Formula; System; Method; Remark; Result
O vacancy with added N near the amorphous ZrO2/amorphous SiO2 interface; 0.3 Å deep in a-ZrO2, measured from interface 1; HSE; "one site in one model; the defect moves or rebonds away from this site; includes a wider rearrangement of the stack; this method missed its lab check"; +3/+1 CTL referenced to the VBM of amorphous ZrO2 1.45 eV
an O vacancy with added H near the interface of amorphous ZrO2 on amorphous Al2O3; 5.2 Å into the amorphous Al2O3 from interface 1; HISS; "one site in one model; a metastable level in HSE06; the glass itself may hold the carrier; the passivant doesn't stay bonded at the defect; includes a wider rearrangement of the stack; the same calculation in HSE06 missed its lab check"; +2/+1 CTL referenced to the VBM of amorphous ZrO2 0.98 eV